* cubic zirconium mononitride: TM DOS within ~0.4 eV of EF 0.325 states/eV per atom
* TaW3Se6Te2 (space group P-6m2), neutral missing tellurium atom (v_Te), cell size N_atoms = 36: rVV10 DOS within ~0.4 eV of EF 0.252 states/eV per atom